Calculated properties

Formula; Case; Theory; Remark; Result
single O atom inserted into amorphous Ni50Zr50; individual cell, minimum-energy site, local environment: Zr at 2.09, 2.13, 2.13, 2.14 Å; r2SCAN; a learned potential made the glass; "vibrational frequency ν_min of O (lowest of 3 modes, fixed host) 367 cm-1; O vibrational frequency (host atoms fixed, middle of three modes) 408 cm-1; vibrational frequency ν_max of O (highest of 3 modes, fixed host) 459 cm-1"
transition state for O diffusion into Pd(111); 9 O adatoms per cell (15.1 per nm²), the least tightly bound one between its lowest-energy adsorbed and absorbed (up to 2.15 Å deep) states, the rest staying on the surface; rev-vdW-DF2; "the highest saddle may be that of a move along the surface; rough, as the saddle is mainly a motion of other atoms; the saddle leads to a state with a displaced host atom"; "vibrational wavenumber of O in the frozen host (lower of two modes normal to the path) 394 cm-1; higher frequency of the two O modes orthogonal to the reaction coordinate in a rigid host 462 cm-1"
O adsorbed on Si-terminated IrSi(011); axes b < a < c, the most weakly bound atom of an adsorbed layer of 10.2 O atoms/nm² (8 per cell), with the others left on the surface, most stable site; rev-vdW-DF2; the layer reconstructs the surface, and other reconstructions may be lower; "vibrational wavenumber of O in the frozen host (lowest of its three modes) 261 cm-1; middle of the three vibrational frequencies of O (host atoms fixed) 591 cm-1; vibrational wavenumber of O in the frozen host (highest of its three modes) 661 cm-1"